RhCuB [Fdd2]
functional: HSE06, intrinsic part, bands filled at 300 K
HSE06 SHC: 69 ħ/e S/cm
unconventional spin Hall conductivity (HSE06, spin polarisation along the spin flow): 60 ħ/e S/cm

1T-titanium ditelluride [P-3m1]
functional: HSE06, intrinsic part, bands filled at 300 K
HSE06 SHC: -100 ħ/e S/cm
unconventional spin Hall conductivity (HSE06, spin polarisation along the spin flow): 25 ħ/e S/cm

GaTa3C2 [P6_3/mmc]
functional: HSE06, intrinsic part, bands filled at 300 K
HSE06 SHC: -652 ħ/e S/cm
unconventional spin Hall conductivity (HSE06, spin polarisation along the spin flow): 311 ħ/e S/cm

Hf4C3 [C2/c]
functional: HSE06, intrinsic part, bands filled at 300 K
HSE06 SHC: -236 ħ/e S/cm
unconventional spin Hall conductivity (HSE06, spin polarisation along the spin flow): 116 ħ/e S/cm

La3SbTe3 [P2_1/m]
functional: HSE06, intrinsic part, bands filled at 300 K
HSE06 SHC: 0 ħ/e S/cm
unconventional spin Hall conductivity (HSE06, spin polarisation along the spin flow): 0 ħ/e S/cm

η-Hf3N2 [R-3m]
functional: HSE06, intrinsic part, bands filled at 300 K
HSE06 SHC: -336 ħ/e S/cm
unconventional spin Hall conductivity (HSE06, spin polarisation along the spin flow): 101 ħ/e S/cm

Bi3Se2S [P-3m1]
functional: HSE06, intrinsic part, bands filled at 300 K
HSE06 SHC: 79 ħ/e S/cm
unconventional spin Hall conductivity (HSE06, spin polarisation along the spin flow): 86 ħ/e S/cm

chalcopyrite ZnSiSb2
functional: HSE06, intrinsic part, bands filled at 300 K
HSE06 SHC: 2 ħ/e S/cm
unconventional spin Hall conductivity (HSE06, spin polarisation along the spin flow): 0 ħ/e S/cm

Zn2SrSb2 [P-3m1]
functional: HSE06, intrinsic part, bands filled at 300 K
HSE06 SHC: 2 ħ/e S/cm
unconventional spin Hall conductivity (HSE06, spin polarisation along the spin flow): 1 ħ/e S/cm

TlZn2Sb2 [I4cm]
functional: HSE06, intrinsic part, bands filled at 300 K
HSE06 SHC: 441 ħ/e S/cm
unconventional spin Hall conductivity (HSE06, spin polarisation along the spin flow): 36 ħ/e S/cm

Nb2Pd [Fmmm]
functional: HSE06, intrinsic part, bands filled at 300 K
HSE06 SHC: -103 ħ/e S/cm
unconventional spin Hall conductivity (HSE06, spin polarisation along the spin flow): 145 ħ/e S/cm

PtLi [P-6m2]
functional: HSE06, intrinsic part, bands filled at 300 K
HSE06 SHC: 454 ħ/e S/cm
unconventional spin Hall conductivity (HSE06, spin polarisation along the spin flow): 263 ħ/e S/cm